Simulation summary

monoclinic InGaO3 (space group C2/m) by DFT (LDA) → theoretical band gap Eg 1.59 eV [expt.: band gap 3.3 eV (β-Ga2O3 type, approximate)]
beta-quartz germania by DFT-PBE → theoretical band gap Eg 2.86 eV [expt.: GeO2 (rutile, P42/mnm): band gap 4.68 eV]
zinc-blende cadmium oxide(110) slab, film 10.7 angstroms in thickness by r2SCAN+D3(BJ) → theoretical band gap Eg 0.66 eV [expt.: bulk CdO (rocksalt, Fm-3m): band gap 0.84 eV (300 K, indirect)]
nickel hydride (NiH), (001) thin film, about 7 Å thick, with cobalt in place of the outermost nickel by DFT-PBE → theoretical band gap Eg 0.00 eV
ordered Al0.5In0.5ScO3 (space group Cm, no. 8) by DFT-PBE → theoretical band gap Eg 3.00 eV
PbCdSeTe (space group R3m), (11-20) surface, 6.5 Å film by HSE06@PBE → theoretical band gap Eg 2.23 eV
GaScAlBN4 (space group Aem2, no. 39) by DFT-PBE → theoretical band gap Eg 2.81 eV
Mg2ZnO3 (space group Immm, no. 71) by r2SCAN+rVV10 → theoretical band gap Eg 3.64 eV